Simulation summary

compound, case, functional, remark, result
ALD surface step Ni(CH3N(CH3)CH2C(CH3)O)* → Ni* + CH3N(CH3)CH2C(CH3)O* on the Al/Ni-terminated NiAl(110) slab, -, RPBE//rev-vdW-DF2, this method puts whole depositions too far uphill, "reaction energy relative to isolated adsorbed species, without coadsorbate interactions 0.78 eV"
the reaction Mo(cyclo[C(CHCH3)CHCHCHCHCH])* → Mo* + cyclo[C(CHCH3)CHCHCHCHCH]* on Mo(321), -, optB88-vdW//rev-vdW-DF2, this method puts whole depositions too far uphill, "reaction energy relative to isolated adsorbed species, without coadsorbate interactions -0.11 eV"
dissociation of adsorbed RuO4 into adsorbed RuO3 and O on Ru(10-15), -, RPBE//rev-vdW-DF2, this method puts whole depositions too far uphill, "reaction energy relative to isolated adsorbed species, without coadsorbate interactions -1.08 eV"
amorphous Al2O3 film surface with an areal OH density of 7.2/nm², "reaction Mo(MeCp)(CO)2(NO) → Mo(MeCp)(CO)(NO)* + CO (Mo(MeCp)(CO)2(NO) = dicarbonyl(methylcyclopentadienyl)(nitrosyl)molybdenum) at a full inhibitor layer of bis(dimethylamino)dimethylsilane (bound by SiMe2(NMe2)2 + H* → SiC4H12N* + C2H7N; 1.8 per nm²), less one molecule per cell,, simulation cell cross-section 1.11 nm²", optB88-vdW//r2SCAN+rVV10, not checked against measurements; one patch of a glass that a learned potential made; the slab has a lower form, adsorbed-product state energy with respect to the isolated reactants -0.46 eV; reaction energy between isolated reactants and isolated products -0.31 eV
clean C54-TiSi2(001), "reaction Hf(NEtMe)4 → Hf(NEtMe)3* + NEtMe* (with further changes of bonds; Hf(NEtMe)4 = tetrakis(ethylmethylamido)hafnium), simulation cell cross-section 1.57 nm²", RPBE//r2SCAN+rVV10, not checked against measurements; its electronic state is in doubt; other bonds change too; the slab has a lower form, adsorbed-product state energy with respect to the isolated reactants 0.29 eV
amorphous SiO2 film surface with an areal OH density of 4.1/nm², "reaction O-H* + SiH(NMe2)3 → O-SiH(NMe2)2* + HNMe2 (SiH(NMe2)3 = tris(dimethylamino)silane) at a full inhibitor layer of (dimethylamino)trimethylsilane (bound by SiMe3(NMe2) + H* → SiC3H9* + C2H7N; 2.8 per nm²), simulation cell cross-section 1.45 nm²", ωB97M-V//r2SCAN+rVV10, not checked against measurements; one patch of a glass that a learned potential made; the by-product is still bonded; the slab has a lower form, energy change on going from the separated reactants to an intermediate that retains the by-product 1.06 eV
splitting of surface-bound MoOCl3 into surface-bound MoOCl2 and one chlorine adatom on the molybdenum/silicon-terminated (110) face of tetragonal MoSi2, -, optB88-vdW//rev-vdW-DF2, this method puts whole depositions too far uphill, "reaction energy relative to isolated adsorbed species, without coadsorbate interactions 0.01 eV"
the reaction CHCHCHO* → CCHCHO* + H* on Cu(111), -, rev-vdW-DF2, not checked against measurements, "reaction energy relative to isolated adsorbed species, without coadsorbate interactions 0.35 eV"